Calculated properties

formula; symmetry; system; theory; remark; result
monoclinic ZrO2(-111), hydroxylated (4.5 bridging OH per nm²); -; "reaction MoCl5 → MoCl4* + Cl* at a full inhibitor layer of bis(dimethylamino)dimethylsilane (bound by SiMe2(NMe2)2 + H* → SiC4H12N* + C2H7N; 2.3 per nm²), less one molecule per cell,, 1.33 nm² cell, gas at 10 Pa"; transition-state theory on ωB97M-V//r2SCAN+rVV10; "not checked against measurements; from a constrained structure, not a true saddle; in the adsorbed product the ligand only bridges to the surface; other bonds change too; with estimated vibrations"; lg(k_rev/s⁻¹), T = 400 °C 6.7
titanium nitride (TiN); Fm-3m; aluminum diffusion via vacancies, on N's site, paired with a vacancy of N; PBEsol on r2SCAN geometries; not checked against measurements; binding energy of the solute–vacancy pair (positive values mean binding) 0.13 eV
V2B3; Cmcm; r2SCAN structure, axes c < a < b; HSE; -; "a-axis ρ₀λ figure of merit in the constant-mean-free-path approximation 10.3 ×10⁻¹⁶ Ω m²; b-axis ρ₀λ figure of merit in the constant-mean-free-path approximation 13.1 ×10⁻¹⁶ Ω m²; product of bulk resistivity and electron mean free path for current along c, with constant mean free path 8.49 ×10⁻¹⁶ Ω m²; ρ0λ from the directionally averaged conductivity in the constant-mean-free-path approximation 10.3 ×10⁻¹⁶ Ω m²"
an isolated pair of neutral Cs and Ir atoms; -; lowest electronic state found, the interaction energy over the bare nuclei's repulsion; scalar-relativistic r2SCAN; not checked against measurements; "φ(r = 0.4 Å) 0.0583; φ(r = 0.45 Å) 0.0457; φ(r = 0.5 Å) 0.0366; φ(r = 0.6 Å) 0.0245; φ(r = 0.7 Å) 0.0165; φ(r = 0.8 Å) 0.0113"